Computed values

tetragonal GaInMgS$_{4}$ in I$\bar{4}$, at a temperature of 300 K | DFT-r2SCAN | cutoff frequency for 50% of the phonon heat transport 42 cm-1 | cutoff frequency for 90% of the phonon heat transport 97 cm-1